First-principles data

HF-assisted hydrolysis of the Si–N bond in the silicon nitride cluster model Si(NH2)3-NHSiH3 in aqueous solution, 3 further explicit waters, etchant at 1 mol/L, associative path / LC-ωPBE-D3(BJ)/SMD//B3LYP-D4 (remark: this method missed its lab check; in ωB97M-V/SMD it lies below a neighboring minimum, so is no barrier from that side) / relative Gibbs energy of TS2 (2 H transfers, 25 °C, separated reactants = 0): 7.4 kJ mol⁻¹
aqueous cleavage of the B-O bond of B(OH)2-OSi(OH)3 (a cluster model of borosilicate glass) by water (helped by NH4⁺), 3 further explicit waters, etchant at 1 mol/L, associative path / LC-ωPBE-D3(BJ)/SMD//B3LYP-D4 (remark: this method missed its lab check; in ωB97M-V/SMD it lies below a neighboring minimum, so is no barrier from that side) / G(TS2) − G(separated reactants) for H transfer at 25 °C: 44.5 kJ mol⁻¹
aqueous cleavage of the Si-N bond of SiCl(OH)2-NHSiH3 (a cluster model of nitride with leftover Cl) by HF, 3 further explicit waters, etchant at 1 mol/L, associative path / r2SCAN-D4/SMD//B3LYP-D4 (remark: this method missed its lab check; in ωB97M-V/SMD it lies below a neighboring minimum, so is no barrier from that side) / G(TS2) − G(separated reactants) for H transfer at 25 °C: 1.8 kJ mol⁻¹
ring opening of Si(OH)2O(SiH2O) (a cluster model for strained SiO2) by HF in water at the Si–O bond of Si(OH)2-O, 3 further explicit waters, etchant at 1 mol/L, associative path / ωB97M-V/C-PCM//B3LYP-D4 (remark: this method missed its lab check; in ωB97M-V/SMD it lies below a neighboring minimum, so is no barrier from that side) / relative Gibbs energy of TS2 (Si-O cleavage and H transfer, 25 °C, separated reactants = 0): -24.7 kJ mol⁻¹
reaction in water in which HF, acting with acetic acid, cleaves the Si–O bond of a Si(OSiH3)(OH)2-OSiH3 cluster used to model SiO2, 3 further explicit waters, etchant at 1 mol/L, its parts already together, associative path / r2SCAN-D4/SMD//B3LYP-D4 (remark: this method missed its lab check; in ωB97M-V/SMD it lies below a neighboring minimum, so is no barrier from that side) / G(TS2) − G(separated reactants) for H transfer at 25 °C: 30.4 kJ mol⁻¹ / Gibbs free energy of TS3 (Si-O bond cleavage) relative to the separated reactants at 25 °C: 34.6 kJ mol⁻¹
H2SO4-assisted hydrolysis of the Si–N bond in the silicon nitride cluster model Si(NH2)3-N(SiH3)2 in aqueous solution, 3 further explicit waters, etchant at 1 mol/L, its parts already together, associative path / r2SCAN-D4/SMD//B3LYP-D4 (remark: this method missed its lab check; in ωB97M-V/SMD it lies below a neighboring minimum, so is no barrier from that side) / G(TS2) − G(separated reactants) for H transfer at 25 °C: -52.2 kJ mol⁻¹
aqueous Ga–As oxidation reaction between Br2 and the Ga(OH)2(H2O)–AsH2 molecular cluster model of GaAs, 3 further explicit waters, etchant at 1 mol/L, multistep oxidation / r2SCAN-D4/SMD//B3LYP-D4 (remark: this method missed its lab check; no saddle was found, so a constrained structure stands in for it; in ωB97M-V/SMD it lies below a neighboring minimum, so is no barrier from that side; includes the metal's uptake of water; the metal may hold too few waters) / Gibbs free energy of TS2 (As–Br bond formation) relative to the separated reactants at 25 °C: -146.3 kJ mol⁻¹
the aqueous cleavage of the Si-O bond of Si(NHSiH3)(OSiH3)(OH)-OSiH3 (a cluster model of silicon oxynitride) by HF2⁻, 3 further explicit waters, etchant at 1 mol/L, associative path / ωB97M-V/SMD//B3LYP-D4 (remark: this method missed its lab check; in ωB97M-V/SMD it lies below a neighboring minimum, so is no barrier from that side; the vibrations don't confirm a saddle) / G(TS2) − G(separated reactants) for H transfer at 25 °C: 27.5 kJ mol⁻¹